DFT results

Ba2(C2HO4)2(C2O4)·2H2O (P21/c); r2SCAN+rVV10; heat of formation -1.6 eV atom⁻¹
CaTi2S4 (P-1); r2SCAN; net magnetization 0.0 μB/atom
cuspidine-type Gd4Ga2O9; r2SCAN; electron band mass 0.50 m₀
RbC4O3SF9 (P2_1/c); r2SCAN+rVV10; electron effective mass along the a axis 3.3 m₀; electron mass parallel to the b-axis 4.6 m₀; electron effective mass perpendicular to the ab plane 18 m₀
TmNiIn (P-62m); r2SCAN; density of states at the Fermi level 0.80 per eV per atom
Sr3BiO6 (R-3); r2SCAN; density of states at the Fermi level 0.70 per eV per atom
La4GaSe2S (P2/m); r2SCAN+rVV10; 4p-projected electron count per Ga site in the occupied bands 2.2; band center ε_4p − E_F of occupied Ga states -0.84 eV; 4p-projected electron count per Se site in the occupied bands 4.5; band center ε_4p − E_F of occupied Se states -4.09 eV; 3p-projected electron count per S site in the occupied bands 4.6; band center ε_3p − E_F of occupied S states -4.37 eV
La4Rh3Ga (Pmm2); r2SCAN; avg. Im ε_inter for λ from 800 to 2500 nm 39
GdB4 (gadolinium tetraboride) (P4/mbm); r2SCAN; interband ε_2 at 3 eV 7.4; interband ε_2 at 5 eV 8.7
Y5Co2Zn (I4/mcm); r2SCAN; V/N 24 Å³/atom
Sr2Cu3Zn (Fmmm); r2SCAN; abs. cross section per particle volume (small sphere in water, 400–700 nm) 28 μm²/μm³; abs. cross section per particle volume (small sphere in water, 700–1350 nm) 8.6 μm²/μm³
RhPt6Au (P4/mmm); r2SCAN; avg. Im ε_inter for λ from 800 to 2500 nm 76
ZnIn2SnAs4 (I-42m); r2SCAN+rVV10 shifted to the HSE06 gap; zero-frequency electronic refractive index 3.51; optical permittivity ε_opt 12.3; refractive index n (λ = 589 nm) 4.08; long-wavelength Δn 0.027; refractive-index anisotropy at 589 nm 0.019; direct absorption edge (α = 1 μm⁻¹) 0.63 eV
Pu2Ti2O5S2 (I4/mmm); r2SCAN; R at λ = 450 nm 20 %; R at λ = 550 nm 19 %; R at λ = 633 nm 18 %; R at λ = 650 nm 18 %
Ra2OCl2 (Ibam); r2SCAN + SOC; spin splitting of the valence band 0.00 meV; valence-band spin-splitting constant 0.00 eV Å; conduction-band spin splitting Δ_c 0.00 meV; spin-splitting parameter α of the conduction band 0.00 eV Å
ZrTaFe2 (P4/mmm); r2SCAN; abs. cross section per particle volume (small sphere in water, 400–700 nm) 11 μm²/μm³; abs. cross section per particle volume (small sphere in water, 700–1350 nm) 4.6 μm²/μm³
RbUO2(AsO4) (C2/c); r2SCAN; energy separation ΔE to the next valence band 0.07 eV
CuAu3 (Pm-3m); r2SCAN; interband ε_2 at 3 eV 9.2; interband ε_2 at 5 eV 4.8
Na2ZrTeSe2 (C2/m); r2SCAN+rVV10; 4d-projected electron count per Zr site in the occupied bands 2.6; 5s-projected electron count per Te site in the occupied bands 1.8; occupied Te 5s band center relative to the valence band maximum -10.28 eV; 5p-projected electron count per Te site in the occupied bands 4.9; occupied Te 5p band center relative to the valence band maximum -1.70 eV; 4p-projected electron count per Se site in the occupied bands 4.8
Ca2PtCu3Ga4 (P-4m2); r2SCAN; DOS at E_F with SOC 0.41 per eV per atom
C40H24N6O8Zn2 (P-1); r2SCAN+rVV10; electron effective mass at 10° from [011] 4.3 m₀; electron effective mass m* along a direction tilted 12° from the reciprocal axis a* 7.8 m₀; electron effective mass at 14° from [01−1] 12 m₀
MgV2Ru3 (P4/mmm); r2SCAN; partial DOS of V 3d states at E_F per eV and V atom 0.88; partial DOS of Ru 4d states at E_F per eV and Ru atom 0.23
La5Si2BO13 (Pm); r2SCAN; hole effective mass along the b axis 2.2 m₀; hole band mass in a direction inclined at 3° to [001] 16 m₀
Ag8BiSe6 (R-3); r2SCAN; V_zz at the Bi nucleus 10.7 ×10²¹ V/m²; EFG asymmetry (Bi) 0.00; absolute value of eQV_zz/h at the bismuth nucleus 109 MHz; highest Bi NQR frequency 18.2 MHz; V_zz at the Se nucleus -8.85 ×10²¹ V/m²; EFG asymmetry (Se) 0.42
LiNd4AuO8 (Cmmm); r2SCAN; nearest-neighbour Au–O distance 2.00 Å; nearest-neighbour Li–O distance 2.01 Å; nearest-neighbour Nd–O distance 2.35 Å
RbLiFeBr4 (I-4); HSE06; calculated bandgap energy 3.7 eV
Sr2NiAgN (P4/mmm); r2SCAN; abs. cross section per particle volume (small sphere in water, 400–700 nm) 27 μm²/μm³; abs. cross section per particle volume (small sphere in water, 700–1350 nm) 7.8 μm²/μm³
Dy2Cu(SO4)2(TeO3)2 (P-1); r2SCAN; C45 6.6 GPa; C46 -3.3 GPa; C56 2.6 GPa
Y4Pt (I-42d); r2SCAN; nearest-neighbour Y–Pt distance 2.73 Å
CoPt6In (P4/mmm); r2SCAN; size of the spin moment per cobalt atom with spin-orbit interaction included 2.38 μ_B; net spin moment with SOC 3.62 μB per formula unit
RbOH·H2O (Cmc21); r2SCAN; energy above hull (E_hull) 0.0 meV/atom; cohesive energy of the solid 3.53 eV atom⁻¹; density 2.91 g/cm3
MgNbCo2 (Fm-3m); r2SCAN; net magnetization 0.0 μB/atom